Calculated properties

Calculations on C₁₈H₃₀Br₂N₆O₈ (P-1, #2) with hybrid DFT (HSE06) yield a computed bandgap of 2.94 eV. With DFT (r2SCAN), we obtain for V3Ni5 (Cmmm) a bulk resistivity times mean free path along the axis where the product is largest of 23.1 ×10⁻¹⁶ Ω m². With DFT (r2SCAN), we obtain for SrYNi2Ge4 (Amm2) an unscreened free-carrier plasma energy ħω_p of 4.66 eV, a smallest eigenvalue of the unscreened plasma frequency tensor of 3.37 eV, an energy of the lowest plasmon mode of 15.29 eV, a total solar absorptance of an opaque surface of 46 %, a fraction of daylight transmitted by a 10-nm-thick film of 33 % and a hyperbolic bandwidth of 0.00 eV. Calculations on TiCuGe₂ (P4/nmm, #129) with DFT (r2SCAN) yield a n(Ti 3d) per atom summed over filled states of 3.0, a DOS-weighted average of E − E_F over occupied Ti 3d states of -1.75 eV, a n(Cu 3d) per atom summed over filled states of 9.7, a DOS-weighted average of E − E_F over occupied Cu 3d states of -3.41 eV, a n(Ge 4s) per atom summed over filled states of 1.4 and a DOS-weighted average of E − E_F over occupied Ge 4s states of -8.77 eV. With DFT (r2SCAN), we obtain for Sc₂AsO₂ (I4/mmm, #139) a n(As 4s) per atom summed over filled states of 1.8, a DOS-weighted average of E − E_F over occupied As 4s states of -10.15 eV, a n(As 4p) per atom summed over filled states of 3.9, a DOS-weighted average of E − E_F over occupied As 4p states of -1.86 eV, a n(Sc 3d) per atom summed over filled states of 1.3 and a DOS-weighted average of E − E_F over occupied Sc 3d states of -4.30 eV. Calculations on SrPbCdO2Br2 (Cm) with r²SCAN + spin-orbit coupling yield a r2SCAN band gap with spin-orbit coupling of 3.00 eV. With r²SCAN+U, we obtain for Ca₂CoO₄ (Immm, #71) an E_f of -2.29 eV/atom. Calculations on YMoRu (Imma) with DFT (r2SCAN) yield a hyperbolic bandwidth of 0.00 eV and an avg. Im ε_inter for λ from 800 to 2500 nm of 49. Calculations on Ca₂Co₆P₅ (I4/mmm, #139) with DFT (r2SCAN) yield a bare plasma frequency ω_pl of 2.80 eV, a v_F,rms of 2.97 ×10⁵ m/s, a product of electrical resistivity ρ and carrier mean free path λ of 20.4 ×10⁻¹⁶ Ω m², a minimum plasma energy ħω_p of 1.87 eV, a maximum plasma frequency of 3.16 eV and a resistivity × MFP along the best axis of 16.1 ×10⁻¹⁶ Ω m². Calculations on Ce₃PbSn₆ (Cmmm, #65) with DFT (r2SCAN) yield an average Bader charge of Ce of 1.32 e, an average Bader charge of Pb of -0.37 e and an average Bader charge of Sn of -0.60 e. Calculations on Rb₃GdBr₆ (C2, #5) with r²SCAN+rVV10 yield an atomic volume of 43.1 A^3/atom. Calculations on Nb5Cu (Cmmm) with DFT (r2SCAN) yield a real part of the dielectric constant at a wavelength of 633 nm of -11 and an imaginary permittivity ε″ at 633 nm of 27.